Computed values

| formula | space group | system | functional | remark | result | lab value |
|---|---|---|---|---|---|---|
| ZrMo2N3 | P6_322, No. 182 | (10-10)-oriented surface, d_slab = 4.3 Å | DFT (LDA) | - | mean density of states in a window of roughly ±0.2 eV centred on EF 0.656 states/eV per atom | - |
| AlBP2 | P-4m2 | - | DFT (LDA) | - | average volume per atom 15.5 Å³ per atom | - |
| TaV2 Laves phase | Fd-3m, No. 227 | titanium incorporated on the tantalum sublattice, 1 of 8 replaced | DFT-PBEsol | - | lattice constant a 7.046 Å; ⟨d⟩ from the doped site to its 16 NNs 2.949 Å; change in average atomic volume -0.255 % | - |
| Mo3Al | Immm, No. 71 | (010)-oriented surface, d_slab = 4.4 Å | DFT-r2SCAN | - | calculated band-gap energy 0.00 eV | bulk Mo3Al (A15, Pm-3n): band gap = 0 eV (a metal, no gap) |
| antimony tritelluride | Pnma, No. 62 | two-dimensional structure, number of layers: 2 | PBE0@PBE | - | calculated band-gap energy 1.43 eV | bulk Sb2Te3 (tetradymite, R-3m): band gap = 0.3 eV (298 K) |
| vacancy-ordered double perovskite rubidium hexabromostannate | - | (111)-oriented surface, d_slab = 6.1 Å | DFT-PBEsol | - | E_vac − E_CBM 4.70 eV | - |
| ordered YRe2Si0.5Ge0.5C | Amm2, No. 38 | - | DFT-PBEsol | - | average volume per atom 15.5 Å³ per atom | - |
| HfSnGe2O8 | I-4 | - | DFT-PBE | - | calculated maximum bandgap in the neighbourhood of the Fermi energy 1.778 eV; calculated HOMO-LUMO gap 1.778 eV | - |
| C40 niobium disilicide | P6_422, No. 181 | (0001)-oriented surface, d_slab = 13.1 Å | revPBE | - | mean density of states in a window of roughly ±0.2 eV centred on EF 0.649 states/eV per atom | - |
| Ga4Te2SeS | - | sheet | DFT-PBE | doubtful | VBM depth below vacuum 5.54 eV | - |
| ordered InSe0.75S0.25 | P3m1, No. 156 | silicon incorporated on the indium sublattice (site 4 of 4), 1 of 16 replaced | PBE+D3(BJ) | doubtful: the moment doesn't fit the electron count, so bands are partly filled on this k-mesh | net spin magnetic moment per cell 0.779 μ_B; maximum spin magnetic moment on a single atom 0.051 μ_B | - |
| ordered In0.5Al0.5P0.5As0.5 | R3m, No. 160 | - | SevenNet-l3i5 (machine-learned potential) | - | average volume per atom 24.7 Å³ per atom | - |
| ordered Hf0.75Ti0.25S2 | P2/m, No. 10 | - | DFT-HSE06 | - | calculated Eg^dir 1.565 eV | - |
| ordered WSe0.25Te1.75 | Cm, No. 8 | neutral interstitial oxygen, 24-atom host supercell, chemical potentials taken from the elemental phases | r2SCAN+rVV10 | - | defect formation enthalpy ΔHf -1.09 eV | - |
| ordered W0.5Mo0.5Se0.5Te1.5 | P2_1/m, No. 11 | two-dimensional structure, number of layers: 2 | optB88-vdW | - | VBM depth below vacuum 5.18 eV | - |
| rhombohedral antimony triiodide | - | two-dimensional structure, 1 ML | DFT (LDA) | - | me* 0.32 m_0 | - |